Calculations on an O atom (bonded to 2 In, 1 Ga and 1 Zn; 3.06 Å from the defect) at an O vacancy (charge +2; the missing O was bonded to 1 In and 2 Ga; nearest metals Ga at 2.0 Å, In at 2.1 Å, Ga at 2.3 Å, Zn at 2.7 Å and In at 3.4 Å) in amorphous 3:1:1 indium-gallium-zinc oxide with LAK on r2SCAN geometries (remark: such values missed their lab check; a learned potential made the glass) yield an electric quadrupole coupling constant C_Q of the O-17 nucleus of -3.78 MHz.
With LAK on r2SCAN geometries, we obtain for an O atom (bonded to 1 In, 2 Ga and 1 Zn; 3.61 Å from the defect) at interstitial H (charge +1; as a hydroxyl; nearest metals Zn at 2.5 Å, In at 2.7 Å, Ga at 3.2 Å, Ga at 3.4 Å and Zn at 3.5 Å) in low-density non-crystalline InGaZnO4 (mass density 5.24 g/cm³) (remark: such values missed their lab check; a learned potential made the glass) an electric quadrupole coupling constant C_Q of the O-17 nucleus of -2.87 MHz.
With HSE06 on r2SCAN geometries, we obtain for an O atom (bonded to 1 In, 1 Ga and 1 Zn; 2.77 Å from the defect) at an O vacancy (charge 0; the missing O was bonded to 3 In and 1 Ga; nearest metals In at 1.8 Å, Ga at 1.9 Å, In at 2.6 Å, In at 3.4 Å and In at 3.6 Å) in amorphous 2:1:1 indium-gallium-zinc oxide (remark: such values missed their lab check; a learned potential made the glass) an electric quadrupole coupling constant C_Q of the O-17 nucleus of 5.05 MHz.
Calculations on an O atom (bonded to 1 In, 1 Ga and 1 Zn; to 1 In, 1 Ga and 2 Zn without the defect; 3.41 Å from the defect) at interstitial H (charge -1; as H on metal; nearest metals Zn at 1.7 Å, In at 1.9 Å, Zn at 2.5 Å, In at 2.9 Å and Zn at 3.2 Å) in amorphous 1:1:4 indium-gallium-zinc oxide with HSE06 on r2SCAN geometries (remark: such values missed their lab check; a learned potential made the glass; usually not the lowest form at this charge) yield an electric quadrupole coupling constant C_Q of the O-17 nucleus of 4.29 MHz.
With LAK on r2SCAN geometries, we obtain for an O atom (bonded to 3 In and 1 Ga; 3.02 Å from the defect) at interstitial H (charge -1; as H on metal; nearest metals In at 1.8 Å, In at 2.0 Å, Ga at 2.1 Å, In at 2.6 Å and In at 3.5 Å) in amorphous 4:2:3 indium-gallium-zinc oxide (remark: such values missed their lab check; a learned potential made the glass; usually not the lowest form at this charge) an electric quadrupole coupling constant C_Q of the O-17 nucleus of -2.47 MHz.
Calculations on an O atom (bonded to 2 In and 2 Zn at 1.96 to 2.26 Å) in amorphous In-Ga-Zn oxide (In:Ga:Zn = 3:1:2) (defect-free, quenched sample 4) with r2SCAN with semicore states (remark: such values missed their lab check; a learned potential made the glass) yield an electric quadrupole coupling constant C_Q of the O-17 nucleus of -2.69 MHz.
Calculations on an O atom (bonded to 1 In and 2 Ga; 1.72 Å from the defect) at interstitial H (charge +1; as a hydroxyl; nearest metals Ga at 2.4 Å, In at 2.5 Å, Ga at 2.7 Å, Ga at 2.8 Å and In at 3.2 Å) in amorphous In-Ga-Zn oxide (In:Ga:Zn = 2:2:1) with LAK on r2SCAN geometries (remark: such values missed their lab check; a learned potential made the glass) yield an electric quadrupole coupling constant C_Q of the O-17 nucleus of 3.46 MHz.
With LAK on r2SCAN geometries, we obtain for an O atom (bonded to 3 Ga; 3.53 Å from the defect) at an O vacancy (charge +2; the missing O was bonded to 4 Ga; nearest metals Ga at 1.9 Å, Ga at 2.1 Å, Ga at 2.4 Å, Ga at 2.6 Å and Ga at 3.1 Å) in amorphous Ga2O3 (remark: such values missed their lab check; a learned potential made the glass) an electric quadrupole coupling constant C_Q of the O-17 nucleus of 5.75 MHz.
Calculations on an O atom (bonded to 4 In at 2.11 to 2.29 Å) in amorphous In-Zn-O with In:Zn = 5:1 (no defects, quench #2) with HSE06 on r2SCAN geometries (remark: such values missed their lab check; a learned potential made the glass) yield an electric quadrupole coupling constant C_Q of the O-17 nucleus of 3.23 MHz.
With HSE06 on r2SCAN geometries, we obtain for an O atom (bonded to 2 In and 1 Ga; to 3 In and 1 Ga without the defect; 3.33 Å from the defect) at an O vacancy holding one H (charge -1; as H on metal; the missing O was bonded to 3 In and 1 Ga; nearest metals In at 1.6 Å, In at 1.7 Å, In at 2.5 Å, In at 3.3 Å and In at 3.4 Å) in amorphous 4:1:1 indium-gallium-zinc oxide (remark: such values missed their lab check; a learned potential made the glass; it may ionize in a larger cell; metals trap two of the electrons, and in HSE06 such forms are almost never as stable as charge +1) an electric quadrupole coupling constant C_Q of the O-17 nucleus of -2.99 MHz.
Calculations on an O atom (bonded to 1 In and 3 Zn at 1.89 to 2.22 Å) in amorphous 1:3:6 indium-gallium-zinc oxide (no defects, quench #3) with r2SCAN with semicore states (remark: such values missed their lab check; a learned potential made the glass) yield an electric quadrupole coupling constant C_Q of the O-17 nucleus of 1.88 MHz.
Calculations on an O atom (bonded to 2 In and 2 Zn; 2.84 Å from the defect) at interstitial H (charge -1; as H on metal; nearest metals In at 1.8 Å, Zn at 2.3 Å, Zn at 2.6 Å, Zn at 2.7 Å and In at 3.2 Å) in amorphous In-Zn-O with In:Zn = 1:1 with r2SCAN (remark: such values missed their lab check; a learned potential made the glass; usually not the lowest form at this charge) yield an electric quadrupole coupling constant C_Q of the O-17 nucleus of -2.44 MHz and a quadrupole asymmetry parameter η of 0.78.
With HSE06 on r2SCAN geometries, we obtain for an O atom (bonded to 3 In and 1 Ga; 2.97 Å from the defect) at an O vacancy holding one H (charge +1; as H on metal; the missing O was bonded to 3 In and 1 Ga; nearest metals In at 1.9 Å, In at 2.2 Å, In at 2.6 Å, Ga at 2.7 Å and In at 3.8 Å) in amorphous In-Ga-Zn oxide (In:Ga:Zn = 3:2:1) (remark: such values missed their lab check; a learned potential made the glass) an electric quadrupole coupling constant C_Q of the O-17 nucleus of 3.50 MHz.
With HSE06 on r2SCAN geometries, we obtain for an O atom (bonded to 4 In at 2.09 to 2.38 Å) in amorphous In-Ga-Zn oxide (In:Ga:Zn = 10:1:1) (defect-free, quenched sample 4) (remark: such values missed their lab check; a learned potential made the glass) an electric quadrupole coupling constant C_Q of the O-17 nucleus of -1.46 MHz.
Calculations on an O atom (bonded to 4 In; 4.00 Å from the defect) at interstitial H (charge +1; as a hydroxyl; nearest metals In at 2.6 Å, In at 2.6 Å, Ga at 2.8 Å, In at 2.8 Å and In at 3.2 Å) in amorphous In-Ga-O with In:Ga = 3:1 with LAK on r2SCAN geometries (remark: such values missed their lab check; a learned potential made the glass; includes a lasting rearrangement of the glass) yield an electric quadrupole coupling constant C_Q of the O-17 nucleus of 2.81 MHz.
Calculations on an O atom (bonded to 1 In and 3 Ga; to 1 In and 2 Ga without the defect; 2.92 Å from the defect) at an O vacancy holding one H (charge +1; as H on metal; the missing O was bonded to 2 In and 2 Ga; nearest metals Ga at 1.8 Å, Ga at 2.2 Å, In at 2.3 Å, In at 2.7 Å and Ga at 3.5 Å) in amorphous In-Ga-O with In:Ga = 1:2 with HSE06 on r2SCAN geometries (remark: such values missed their lab check; a learned potential made the glass; includes a lasting rearrangement of the glass; the sign means little, as η is near 1) yield an electric quadrupole coupling constant C_Q of the O-17 nucleus of -3.34 MHz.
Calculations on an O atom (bonded to 1 Ga and 3 Zn at 1.87 to 2.07 Å) in amorphous 1:1:2 indium-gallium-zinc oxide (no defects, quench #3) with r2SCAN (remark: such values missed their lab check; a learned potential made the glass) yield an electric quadrupole coupling constant C_Q of the O-17 nucleus of -2.72 MHz and a quadrupole asymmetry parameter η of 0.55.
Calculations on an O atom (bonded to 3 In; to 3 In and 1 Ga without the defect; 3.58 Å from the defect) at an O vacancy (charge +2; the missing O was bonded to 2 In, 1 Ga and 1 Zn; nearest metals Zn at 1.9 Å, Ga at 2.0 Å, In at 2.4 Å, In at 2.6 Å and Ga at 3.3 Å) in amorphous 2:1:2 indium-gallium-zinc oxide with LAK on r2SCAN geometries (remark: such values missed their lab check; a learned potential made the glass) yield an electric quadrupole coupling constant C_Q of the O-17 nucleus of 2.48 MHz.
With r2SCAN, we obtain for an O atom (bonded to 1 In, 1 Ga and 1 Zn; 3.34 Å from the defect) at interstitial H (charge +1; as a hydroxyl; nearest metals Ga at 2.3 Å, Zn at 2.4 Å, Ga at 3.3 Å, Zn at 3.3 Å and Zn at 3.4 Å) in amorphous 1:3:2 indium-gallium-zinc oxide (remark: such values missed their lab check; a learned potential made the glass) an electric quadrupole coupling constant C_Q of the O-17 nucleus of 4.31 MHz and a quadrupole asymmetry parameter η of 0.16.
Calculations on an O atom (bonded to 2 Ga and 1 Zn; 3.01 Å from the defect) at an O vacancy (charge 0; the missing O was bonded to 3 Ga; nearest metals Ga at 1.6 Å, Ga at 1.7 Å, Ga at 2.4 Å, Ga at 2.8 Å and Zn at 3.1 Å) in amorphous Ga-Zn-O with Ga:Zn = 2:1 with LAK on r2SCAN geometries (remark: such values missed their lab check; a learned potential made the glass; includes a lasting rearrangement of the glass) yield an electric quadrupole coupling constant C_Q of the O-17 nucleus of 4.85 MHz.
Calculations on an O atom (bonded to 3 In and 1 Zn at 1.97 to 2.20 Å) in amorphous 5:1:3 indium-gallium-zinc oxide (no defects, quench #1) with r2SCAN (remark: such values missed their lab check; a learned potential made the glass) yield an electric quadrupole coupling constant C_Q of the O-17 nucleus of 1.26 MHz and a quadrupole asymmetry parameter η of 0.76.
With r2SCAN with semicore states, we obtain for an O atom (bonded to 2 In, 1 Ga and 1 Zn at 1.89 to 2.33 Å) in amorphous 5:1:6 indium-gallium-zinc oxide (no defects, quench #3) (remark: such values missed their lab check; a learned potential made the glass) an electric quadrupole coupling constant C_Q of the O-17 nucleus of 2.57 MHz.
With LAK on r2SCAN geometries, we obtain for an O atom (bonded to 2 In and 2 Zn; to 3 In and 1 Zn without the defect; 3.01 Å from the defect) at an O vacancy holding one H (charge -1; as H on metal; the missing O was bonded to 3 In and 1 Zn; nearest metals In at 1.8 Å, In at 2.0 Å, Zn at 2.1 Å, In at 3.2 Å and In at 3.4 Å) in amorphous In-Zn oxide (In:Zn = 2:1) (remark: such values missed their lab check; a learned potential made the glass; it may ionize in a larger cell; metals trap two of the electrons, and in HSE06 such forms are almost never as stable as charge +1; includes a lasting rearrangement of the glass) an electric quadrupole coupling constant C_Q of the O-17 nucleus of 3.32 MHz.
Calculations on an O atom (bonded to 2 Ga and 1 Zn; 3.60 Å from the defect) at an O vacancy (charge +2; the missing O was bonded to 2 In and 1 Ga; nearest metals Ga at 2.0 Å, In at 2.0 Å, In at 2.9 Å, In at 3.4 Å and Ga at 3.5 Å) in amorphous 1:2:1 indium-gallium-zinc oxide with HSE06 on r2SCAN geometries (remark: such values missed their lab check; a learned potential made the glass; includes a lasting rearrangement of the glass; the sign means little, as η is near 1) yield an electric quadrupole coupling constant C_Q of the O-17 nucleus of 5.53 MHz.